H-covered 4H-SiC(11-20), neutral B atom on Si's site, 1.07 nm² cell | r2SCAN+rVV10 (remark: includes a rearrangement of the surface) | avg. B-host bond length (B in atomic layer 2) 1.63 Å
biaxially strained (−3.0%) clean Ge(001)-(2×1), neutral B atom on Ge's site, 1.20 nm² cell | r2SCAN+rVV10 | mean distance from boron in the sixth atomic layer to its bonded host neighbours 2.11 Å | mean length of the B atom's bonds to the host (in the ninth atomic layer) 2.12 Å